| formula | symmetry | system | theory | remark | result |
|---|---|---|---|---|---|
| Ta2C | No. 164 | tantalum-site gold | r²SCAN | not checked against measurements | solution energy of Au relative to bulk Au and bulk Ta 3.61 eV |
| W atom dissolved interstitially in amorphous LaAlO3 | - | charge +5, Fermi level at mid-gap, mean over cells' lowest sites | PBEsol on r2SCAN geometries | not checked against measurements; a learned potential made the glass | heat of solution relative to bulk W 1.62 eV; E_sol vs. isolated W atom -7.52 eV |
| RhSi | No. 62 | silicon-site cadmium, rich limits set by the pure elements or spontaneous vacancies, ignoring other compounds | PBEsol on r2SCAN geometries | not checked against measurements | dissolution energy of Cd from bulk Cd (Rh-rich) 1.02 eV; dissolution energy of Cd from bulk Cd (Si-rich) 2.79 eV |
| WN | No. 221 | sodium interstitial defect | RPBE on r2SCAN geometries | not checked against measurements | dissolution energy of Na, referenced to bulk Na 1.23 eV |
| IrSi | No. 62 | iridium-site beryllium, rich limits set by the pure elements or spontaneous vacancies, ignoring other compounds | RPBE on r2SCAN geometries | not checked against measurements | dissolution energy of Be from bulk Be (Ir-rich) 0.93 eV; dissolution energy of Be from bulk Be (Si-rich) -0.40 eV |
| amorphous As2Se3 | - | one NH3 molecule, at one cell's lowest site, centred 2.2 Å from the nearest atom of the undisturbed glass, closest contact N to As 2.38 Å | PBE0-D3(BJ) on r2SCAN+rVV10 geometries | not checked against measurements; a learned potential made the glass; counted from a lower form of the glass | binding energy of the dissolved species in the host (free gas as zero, negative if bound) -0.64 eV |
| HfN | No. 225 | argon interstitial defect, most stable site, Ar takes a site of N and pushes that atom out, Ar next to 4 N and 6 Hf, host N displaced off the lattice sites, Ar taken from Ar gas | PBEsol on rescaled r2SCAN geometries | not checked against measurements; the small cell strains the interstitial, raising its energy | solution energy without ZPE correction 13.54 eV; ZPE-corrected solution energy (ZPE from r2SCAN) 13.61 eV |
| TiSi | No. 62 | iridium interstitial defect | RPBE on r2SCAN geometries | not checked against measurements | dissolution energy of Ir, referenced to bulk Ir 2.86 eV |
| VSi2 | No. 180 | oxygen interstitial defect, most stable site, O taken from O2 gas | RPBE on rescaled r2SCAN geometries | not checked against measurements | solution energy without ZPE correction 0.57 eV; ZPE-corrected solution energy (ZPE from r2SCAN) 0.63 eV |
| VN | P-6m2 | Sn on N's site | optB86b-vdW on r2SCAN geometries | not checked against measurements | solution energy of Sn relative to bulk Sn and N2 12.50 eV |
| Mo3Al | No. 223 | one C atom captured by the Mo monovacancy, C next to 4 Mo and 2 Al, including the vacancy's formation, C taken from CH4 with release of H2, removed Mo referred to the pure element | r2SCAN+rVV10 on rescaled r2SCAN geometries | not checked against measurements | solution energy without ZPE correction 5.43 eV; ZPE-corrected solution energy (ZPE from r2SCAN) 4.83 eV |
| TiTaN2 | No. 141 | fluorine interstitial defect, most stable site, F taken from HF with release of H2 | RPBE on rescaled r2SCAN geometries | not checked against measurements; the real crystal is probably full of vacancies, unlike this ideal one | solution energy without ZPE correction 4.55 eV; ZPE-corrected solution energy (ZPE from r2SCAN) 4.52 eV |
| Ni2Al3 | P-3m1 | Ti on Al's site, the lowest of the inequivalent sites, rich limits set by the pure elements or spontaneous vacancies, ignoring other compounds | RPBE on r2SCAN geometries | not checked against measurements | dissolution energy of Ti from bulk Ti (Ni-rich) -0.33 eV; dissolution energy of Ti from bulk Ti (Al-rich) 0.66 eV |
| HfC | No. 225 | boron interstitial defect, most stable site, B next to 3 C and 1 Hf, B taken from B2H6 with release of H2 | PBEsol on rescaled r2SCAN geometries | not checked against measurements | solution energy without ZPE correction 2.82 eV; ZPE-corrected solution energy (ZPE from r2SCAN) 2.51 eV |
| NiAl | No. 221 | one I atom captured by the Ni monovacancy, I next to 8 Al and 6 Ni, including the vacancy's formation, I taken from HI with release of H2, removed Ni referred to the pure element | r²SCAN | not checked against measurements | solution energy without ZPE correction 6.94 eV; solution energy E_sol including zero-point energy 6.96 eV |
| OsAl | No. 221 | aluminum-site gallium, rich limits set by the pure elements or spontaneous vacancies, ignoring other compounds | optB86b-vdW on r2SCAN geometries | not checked against measurements | dissolution energy of Ga from bulk Ga (Os-rich) 0.21 eV; dissolution energy of Ga from bulk Ga (Al-rich) 0.95 eV |
| an extra Ni atom in amorphous Si4O5N2 | - | charge +1, Fermi level at mid-gap, mean over cells' lowest sites | r²SCAN | not checked against measurements; a learned potential made the glass | heat of solution relative to bulk Ni 1.88 eV; E_sol vs. isolated Ni atom -2.71 eV |
| V2N | No. 162 | vanadium-site tantalum | optB86b-vdW on r2SCAN geometries | not checked against measurements | solution energy of Ta relative to bulk Ta and bulk V 0.46 eV |
| Ta2AlC | No. 194 | carbon-site zinc | r²SCAN | not checked against measurements | heat of solution of zinc (references: bulk Zn, diamond-phase carbon) 5.52 eV |
| a-C:H (36% H) containing one added W atom | - | charge 0, mean over cells' lowest sites | DD-PBE0 on r2SCAN geometries | not checked against measurements; the glass is a bond-switching model; the glass settled further in some cells; an electronic state is unsure | E_sol vs. isolated W atom -4.41 eV |
| WSi2 | I4/mmm | Ge on Si's site, rich limits set by the pure elements or spontaneous vacancies, ignoring other compounds | r²SCAN | not checked against measurements; may not be converged with the cell's size | dissolution energy of Ge from bulk Ge (W-rich) 0.34 eV; dissolution energy of Ge from bulk Ge (Si-rich) 0.80 eV |
| Mo2C | Pbcn | Pd on C's site | optB86b-vdW on r2SCAN geometries | not checked against measurements | heat of solution of palladium (references: bulk Pd, diamond-phase carbon) 5.47 eV |
| Si44O66 model of amorphous SiOₓ with x = 1.5 | - | one HF molecule, at one cell's lowest site, centred 2.42 Å from the nearest atom of the undisturbed glass, closest contact H to O 1.48 Å | r2SCAN on r2SCAN+rVV10 geometries | not checked against measurements; the glass is a bond-switching model | binding energy of the dissolved species in the host (free gas as zero, negative if bound) -0.47 eV |
| RuAl | No. 221 | aluminum-site scandium, rich limits set by the pure elements or spontaneous vacancies, ignoring other compounds | RPBE on r2SCAN geometries | not checked against measurements | dissolution energy of Sc from bulk Sc (Ru-rich) -0.90 eV; dissolution energy of Sc from bulk Sc (Al-rich) 0.37 eV |
| V2AlC | No. 194 | iridium interstitial defect | PBEsol on r2SCAN geometries | not checked against measurements | dissolution energy of Ir, referenced to bulk Ir 2.48 eV |
| CoSi2 | No. 225 | silicon-site rhenium, rich limits set by the pure elements or spontaneous vacancies, ignoring other compounds | optB86b-vdW on r2SCAN geometries | not checked against measurements | dissolution energy of Re from bulk Re (Co-rich) 0.16 eV; dissolution energy of Re from bulk Re (Si-rich) 0.83 eV |
| Pd2Si | No. 189 | palladium-site silver, the lowest of the inequivalent sites, rich limits set by the pure elements or spontaneous vacancies, ignoring other compounds | RPBE on r2SCAN geometries | not checked against measurements | dissolution energy of Ag from bulk Ag (Pd-rich) 0.98 eV; dissolution energy of Ag from bulk Ag (Si-rich) -0.01 eV |
| Ti atom dissolved interstitially in amorphous Mo2C | - | relaxed from the largest voids, mean over sites | RPBE on r2SCAN geometries | not checked against measurements; a learned potential made the glass | heat of solution relative to bulk Ti 0.01 eV |
| Ni atom dissolved interstitially in amorphous Al2SiO5 | - | charge +2, Fermi level at mid-gap, mean over cells' lowest sites | DD-PBE0 on r2SCAN geometries | not checked against measurements; a learned potential made the glass | E_sol vs. isolated Ni atom -3.45 eV |
| NbN | No. 187 | fluorine interstitial defect, most stable site, F next to 3 Nb and 6 N, F taken from F2 gas | RPBE on rescaled r2SCAN geometries | not checked against measurements | solution energy without ZPE correction 1.15 eV; ZPE-corrected solution energy (ZPE from r2SCAN) 1.23 eV |
| TiC | No. 225 | carbon-site germanium, rich limits set by the pure elements or spontaneous vacancies, ignoring other compounds | PBEsol on r2SCAN geometries | not checked against measurements | dissolution energy of Ge from bulk Ge (Ti-rich) 2.69 eV; dissolution energy of Ge from bulk Ge (C-rich) 3.36 eV |
| MoC | No. 187 | molybdenum-site manganese, rich limits set by the pure elements or spontaneous vacancies, ignoring other compounds | optB86b-vdW on r2SCAN geometries | not checked against measurements | dissolution energy of Mn from bulk Mn (Mo-rich) 0.94 eV; dissolution energy of Mn from bulk Mn (C-rich) 0.50 eV |